Computed values

Formula & Space group & System & Theory & Computed bandgap [eV] \\
\hline
C$_{5}$H$_{10}$N$_{2}$O$_{5}$ & C2/c & at p = 1 GPa & DD-r²SCANH & 8.85 \\